DFT results

Li2Sr2BeO4 in #2
functional: r²SCAN
cell volume per atom: 11 Å³ per atom

Na4Co3O8 in #1
functional: r²SCAN
cell volume per atom: 14 Å³ per atom

ordered K1.5Na0.5S in #72
functional: HSEsol
cell volume per atom: 30 Å³ per atom

Ba3CoO3I2 in P-6m2
functional: r2SCAN+U
cell volume per atom: 27 Å³ per atom

Na2NiSe2 in #12
functional: r²SCAN
cell volume per atom: 22 Å³ per atom

RbTlSe in #62
functional: r2SCAN+rVV10
cell volume per atom: 35 Å³ per atom

PtBiSb in #198
functional: r²SCAN
cell volume per atom: 24 Å³ per atom

Hf3Ir2PdAl3 in P-62m
functional: r²SCAN
cell volume per atom: 17 Å³ per atom

hexagonal lithium zinc antimonide in #186
functional: r2SCANh
cell volume per atom: 20 Å³ per atom

ScNiBe2 in #166
functional: PBE
cell volume per atom: 12 Å³ per atom

lead metavanadate in #62
functional: r²SCAN
cell volume per atom: 13 Å³ per atom

ordered PbGe0.5Si0.5O3 in #148
functional: r2SCAN+rVV10
cell volume per atom: 15 Å³ per atom

Ti3TaNb3Mo in #160
functional: r2SCAN+rVV10
cell volume per atom: 17 Å³ per atom

TlCuTe in #129
functional: PBE
cell volume per atom: 28 Å³ per atom

Li2LaGe2 in #139
functional: r²SCAN
cell volume per atom: 21 Å³ per atom

RbLiSiP2 in #93
functional: r2SCAN+rVV10
cell volume per atom: 23 Å³ per atom